Formula  Symmetry  Functional  Result
MoVNb  Imma  r²SCAN  resistivity times mean free path along worst axis 16.0 ×10⁻¹⁶ Ω m²
Al3Zn8Ca3  Immm  r²SCAN  interband ε2 (0.5 eV) 85; interband ε2 (0.75 eV) 69; interband ε2 (1 eV) 56; interband ε2 (1.25 eV) 41; interband ε2 (1.5 eV) 33; interband ε2 (2 eV) 23
TlAs4O6Br  P6/mmm  r2SCAN+rVV10  hydrostatic bulk modulus 34.7 GPa
InRh3Hf2  P4/mmm  r²SCAN  resistivity times mean free path along worst axis 67.5 ×10⁻¹⁶ Ω m²
In2RhZr6  P-62m  r²SCAN  interband ε2 (0.5 eV) 67; interband ε2 (0.75 eV) 38; interband ε2 (1 eV) 28; interband ε2 (1.25 eV) 24; interband ε2 (1.5 eV) 22; interband ε2 (2 eV) 20
Nd6N3S4Br  Pnma  r²SCAN  electron density of states mass 2.6 m_e; effective density of conduction states at 300 K 1.1e+20 per cm³; distance to the next conduction band 0.00 eV; hole mass 1.9 m_e; hole density of states mass 3.8 m_e; effective density of valence states at 300 K 1.9e+20 per cm³
RhS2  Pnma  r2SCAN shifted to the HSE06 gap  calculated onset above band gap 0.45 eV; onset of direct absorption at 10 per μm 1.75 eV; direct absorption at 589 nm 27 per μm; efficiency of an ideal solar cell 0.5 μm thick by direct absorption 20.0 %
Li4O3H3Cl  P2_1/m  r²SCAN  bulk modulus 24 GPa